(010)-oriented FeMnS₃ surface (space group #11), slab thickness = 8.1 Å; DFT (PBEsol) (remark: doubtful); calculated band gap 0.00 eV
diamond-cubic germanium (space group #227); GFN1-xTB (tight binding); calculated band gap 0.00 eV
YScIrNi (space group F-43m); HISS; calculated band gap 0.00 eV
CoNb₃Sb (space group #11); HSE06 hybrid DFT; calculated band gap 0.00 eV
HfO₆TaV (space group #102); DFT (PBEsol); calculated band gap 0.00 eV
ordered In₀.₇₅Ga₀.₂₅Te₀.₃₇₅Se₀.₃₇₅S₀.₂₅ (space group #8); HSE06+D3(BJ); calculated band gap 0.89 eV
Br₂Pb₃Te₂ (space group #2); HSE06 hybrid DFT; calculated band gap 1.64 eV
LaPd2GeSb (space group P4/nmm), (110) surface, 4.5 Å film; HSE12; calculated band gap 0.00 eV
MgTe₃Zn₂ (space group #119); HSE06 hybrid DFT; calculated band gap 2.38 eV
CuPtSb (space group #64); DFT (PBEsol); calculated band gap 0.00 eV
BaAg4Sb2 (space group P42/mnm), (001) surface, 11.2 Å film; HSEsol; calculated band gap 0.00 eV
(100)-oriented AlBaGaTe₄ surface (space group #125), slab thickness = 12.6 Å; HSE06 hybrid DFT; calculated band gap 2.17 eV
BiBrI₂ (space group #1); SCAN+rVV10; calculated band gap 2.57 eV
Au₂In₂Sn (space group #11); BEEF-vdW; calculated band gap 0.00 eV
(101)-oriented BaCo₄P₄Y surface (space group #123), slab thickness = 3.5 Å; HSE06 hybrid DFT; calculated band gap 0.00 eV
HfNiGe (space group Pnma), (010) surface, 3.8 Å film; DFT (PBEsol); calculated band gap 0.00 eV
(110)-oriented ordered LiBr₀.₅I₀.₅ surface (space group #122), slab thickness = 8.6 Å; DFT-LDA; calculated band gap 4.36 eV
IrLa₂Mg₄Rh (space group #38); HSE12s; calculated band gap 0.00 eV
(100)-oriented Al₂BaTe₄ surface (space group #125), slab thickness = 16.9 Å; HSE06 hybrid DFT; calculated band gap 2.58 eV
Fe₂Ni₂Pd (space group #127); DFT (PBEsol); calculated band gap 0.00 eV
HgF2 (space group Fm-3m), (110) surface, 15.7 Å film; BEEF-vdW; calculated band gap 1.25 eV
(100)-oriented Co₄Ge₄Sn₂Y surface (space group #121), slab thickness = 9.8 Å; HSE12s; calculated band gap 0.00 eV
ordered Sn₂.₅Si₀.₅C (space group #6); HSE06 hybrid DFT; calculated band gap 0.00 eV
(100)-oriented Co₃Ni₂Pt surface (space group #12), slab thickness = 11.4 Å; N12; calculated band gap 0.00 eV
(112̄0)-oriented AuK₅P₂ surface (space group #166), slab thickness = 13.9 Å; r2SCAN meta-GGA; calculated band gap 0.36 eV
Pb₄SnTe₅ (space group #139); HSE06 hybrid DFT; calculated band gap 0.87 eV [experimental value: Pb0.8Sn0.2Te (alloy, Fm-3m): band gap = 0.21 eV (300 K, p-type, electrolyte contact, near-surface region, capacitance-voltage extrapolation)]
CuNb₂Si₂ (space group #71); r2SCAN+SOC; calculated band gap 0.00 eV
TiMoC (space group R3m), (11-20) surface, 6.0 Å film; PBEsol+DMFT; calculated band gap 0.00 eV
(010)-oriented AsCs₂Tl surface (space group #38), slab thickness = 8.4 Å; DFT (PBEsol) (remark: doubtful: the gap is so narrow that the bands may be crossed or inverted); calculated band gap 0.09 eV
InSbS3 (space group C2/m), sheet, 2 layers; HSE06+D3; calculated band gap 1.82 eV
BiCaMnO₆Sr (space group #8); HSE06 hybrid DFT; calculated band gap 0.00 eV
(0001)-oriented Al₂Nb₂Ti₃ surface (space group #166), slab thickness = 13.3 Å; r2SCAN meta-GGA; calculated band gap 0.00 eV